[r2SCAN meta-GGA] W at the Σ5 (210)[001] symmetric tilt grain boundary in bcc Mo, one solute atom per 0.89 nm² (remark: not checked against measurements): free-surface segregation energy, ΔE_seg^FS, relative to substitutional solute in bulk Mo, for the lowest-energy site on either fracture surface (negative = segregation favored) = 0.00 eV
[r2SCAN meta-GGA] Zr segregated to the coincidence interface between Mo(001) and TiN(001), one solute atom per 0.79 nm², matched at 8:9 surface cells, rotated by 45°, TiN strained by -0.7% and -0.7% (remark: not checked against measurements; an idealized interface, with no sites tried inside the TiN): E_seg^FS, solute from a bulk substitutional site in Mo to the TiN fracture surface (negative = binding) = 2.71 eV